Computed values

| Formula | Case | Theory | Remark | Thermodynamic transition level ε(+3/+1) relative to the valence band maximum of amorphous InGaZnO4 [eV] |
|---|---|---|---|---|
| N on O's site near the interface of amorphous SiO2 on amorphous InGaZnO4 (model 2) | 1.5 Å into the amorphous InGaZnO4 from interface 1 | r2SCAN meta-GGA | one site in one model; the glass itself may hold the carrier; an unsure charge correction; the same calculation in HSE06 missed its lab check | 0.18 |